First-principles data

Mg₁₆Al₁₂F [Cm]; DFT-r2SCAN; volume: 20 Å³/atom
CoThI [P3̄m1]; r2SCAN+rVV10; volume: 27 Å³/atom
ordered Mg₀.₅Zn₀.₅ [Cmmm]; DFT-r2SCAN; volume: 17 Å³/atom
Cs₂BiPaO₆ [Fm3̄m]; DFT-r2SCAN; volume: 17 Å³/atom
C15b NdMgNi₄; DFT-r2SCAN; volume: 14 Å³/atom
Nb₂Cr₄Ge₃C₃ [C2/c]; DFT-r2SCAN; volume: 12 Å³/atom
Sr₂Cu₄GaGe₃ [P4̄m2]; DFT-r2SCAN; volume: 18 Å³/atom
Li6TeS2 [I4/mmm]; DFT-r2SCAN; volume: 18 Å³/atom